Formula, Space group, Theory, mh* (harmonic average over directions) [m₀]
CsIrTe2, P-3m1, r2SCAN+D3(BJ)-ATM, 1.213